Li2PbMnF6 in R3, No. 146 was studied in r2SCAN+U shifted to the HSE06 gap, where its ordinary refractive index at 589 nm equals 1.66 and its index of refraction along c at a wavelength of 589 nm equals 1.65.
Within r2SCAN+U+rVV10 shifted to the HSE06 gap, FeSb(PO4)2 in P21/m is found to have a photon energy at which the direct absorption coefficient reaches 1 μm⁻¹ of 2.95 eV, a theoretical absorption onset relative to the band gap of 0.02 eV, a photon energy at which the direct absorption coefficient reaches 10 μm⁻¹ of 3.41 eV, an optical absorption coefficient for vertical transitions at a wavelength of 589 nm of 0.00 per μm and an ideal solar cell efficiency η (thickness L = 0.5 μm, direct absorption) of 5.1 %.
Ni2RhS4 in Imma, No. 74 was studied in r2SCAN, where its stiffness matrix element C44 equals 44.8 GPa, its stiffness matrix element C55 equals 44.1 GPa and its stiffness matrix element C66 equals 50.8 GPa.
Ti4NiSb2 in I4/mcm, No. 140 was studied in r2SCAN, where its density of states at the Fermi level with spin-orbit coupling equals 0.51 per eV per atom.
BaScSn in P4/nmm, No. 129 was studied in r2SCAN, where its N_5d(EF) of Ba in states/(eV·Ba atom) equals 0.23, its N_3d(EF) of Sc in states/(eV·Sc atom) equals 0.31, its N_5s(EF) of Sn in states/(eV·Sn atom) equals 0.003 and its N_5p(EF) of Sn in states/(eV·Sn atom) equals 0.044.
Ba2PdAg2 in C2/m, No. 12 was studied in r2SCAN, where its real permittivity ε′ at 633 nm equals -1.4 and its imaginary dielectric function ε2(633 nm) equals 11.
SiS2 in Pna2_1, No. 33 was studied in r2SCAN, where its electron effective mass along the c axis equals 0.63 m0, its electron m* (∥ b) equals 1.3 m0 and its electron effective mass me* along the a direction equals 2.7 m0.
LaZn3In in Cmme was studied in r2SCAN, where its CIELAB lightness L* equals 79, its a* (CIELAB colour) equals -1, its b* (CIELAB color) equals 2 and its CIELAB chroma C* equals 3.
ordered SnTe0.75S0.25 in Pmn2_1, No. 31 was studied in r2SCAN+rVV10, where its E_f equals -0.29 eV/atom.
Gd2W3O12 in C2/c, No. 15 was studied in r2SCAN, where its hole effective density of states (Nv) at 300 K equals 5e+20 cm⁻³, its separation of the two highest valence bands in the VBM spin channel equals 0.00 eV and its separation of the valence-band edges of the two spin channels equals 0.01 eV.
Within r2SCAN, Ca2Pd3Ge2 in Pmma, No. 51 is found to have a 4d orbital population per Pd atom (occupied states) of 9.4, a centre of gravity of the occupied Pd 4d states with respect to the Fermi energy of -3.35 eV, a 4s orbital population per Ge atom (occupied states) of 1.6, a centre of gravity of the occupied Ge 4s states with respect to the Fermi energy of -8.71 eV, a 4p orbital population per Ge atom (occupied states) of 3.3 and a centre of gravity of the occupied Ge 4p states with respect to the Fermi energy of -2.76 eV.
CaNi2Ge in P63/mmc was studied in r2SCAN, where its E_f equals -0.45 eV/atom.